First-principles data

Task: estimate the r²SCAN+SOC result for a Cd_Mg center (site 2 of 2) in Mg4ScSe5 [I4/mmm, no. 139] (site fraction 1/20).
Answer: DOS within ~0.4 eV of EF 0.234 states/eV per atom

Q: What does DFT-LDA give for La2IrRhP2O2 [P-4m2, no. 115]?
A: The DOS within ~0.4 eV of EF is 0.458 states/eV per atom.

Task: estimate the GGA-PBEsol result for a neutral N_i center in Co2Sb3 [R-3c, no. 167] (30 atoms per supercell) (remark: doubtful: the average over energy may be far from the value at the Fermi level itself, and can even change the other way).
Answer: DOS within ~0.4 eV of EF 0.641 states/eV per atom

Task: estimate the DFT-LDA result for a neutral V_Sn center (next to 2 Ge and 2 Si) in ordered Sn0.25Ge0.625Si0.125 [Pm, no. 6] (32 atoms per supercell).
Answer: DOS within ~0.4 eV of EF 0.249 states/eV per atom

Task: estimate the r²SCAN+SOC result for a neutral Ag vacancy in Mg2YAg [F-43m] (32-atom cell).
Answer: DOS within ~0.4 eV of EF 0.547 states/eV per atom

Q: What does TM give for Ta2V2C3 [P-1, no. 2]?
A: The DOS within ~0.4 eV of EF is 0.487 states/eV per atom.

Task: estimate the GGA-PBEsol result for a neutral Pt_Sn center in Pt9InSn2 [P4/mmm, no. 123] (24 atoms per supercell).
Answer: DOS within ~0.4 eV of EF 0.797 states/eV per atom

Q: What does HISS give for a Zn_Si center in NbSiSe [P4/nmm, no. 129] (site fraction 1/8)?
A: The DOS within ~0.4 eV of EF is 0.295 states/eV per atom.